An In atom (bonded to 5 O; 2.46 Å from the defect) at an O vacancy (charge +2; the missing O was bonded to 1 In, 1 Ga and 2 Zn; nearest metals Ga at 2.4 Å, In at 2.5 Å, Zn at 2.5 Å, Zn at 2.8 Å and Ga at 3.2 Å) in amorphous InGaZnO4 of low density (5.53 g/cm³) was studied in LAK on r2SCAN geometries (remark: such values missed their lab check, which had only other elements; a learned potential made the glass), where its quadrupole coupling C_Q of ¹¹⁵In equals -376 MHz.